SnS-structured monolayer SnSiSeTe with Si and Se uppermost and Sn and Te lowermost, structural relaxation initialized in a polar state by DFT-LDA (remark: not checked against measurements; the polarization's branch is taken from another method; another form is lower than the polar one) → 2D electric polarization in the plane of the sheet 366 pC/m, effective charge per metal atom averaged over the polar displacement 5.0 e
SnS-structured monolayer PbGeSSe with Ge and S uppermost and Pb and Se lowermost, structural relaxation initialized in a polar state by HSE06 on r2SCAN+rVV10 geometries (remark: not checked against measurements; another form is lower than the polar one) → 2D electric polarization in the plane of the sheet 350 pC/m, electrostatic potential offset of the upper vacuum from the lower vacuum -1.199 V, effective charge per metal atom averaged over the polar displacement 4.1 e
an SnS-type monolayer of Ge2STe (Ge and S above, Ge and Te below), relaxed from a polar start by HSE06 on r2SCAN+rVV10 geometries (remark: not checked against measurements; another form is lower than the polar one) → 2D electric polarization in the plane of the sheet 456 pC/m, electrostatic potential offset of the upper vacuum from the lower vacuum -0.015 V, effective charge per metal atom averaged over the polar displacement 4.7 e